Computed values

- intermetallic YFeCo (No. 74): DFT-r2SCAN Y 4d contribution to N(EF) in states per eV per Y atom 0.33, Fe 3d contribution to N(EF) in states per eV per Fe atom 0.44, Co 3d contribution to N(EF) in states per eV per Co atom 0.46
- intermetallic Sr2CaPd (No. 63): DFT-r2SCAN Sr 4d contribution to N(EF) in states per eV per Sr atom 0.55, Ca 3d contribution to N(EF) in states per eV per Ca atom 0.30, Pd 4d contribution to N(EF) in states per eV per Pd atom 0.054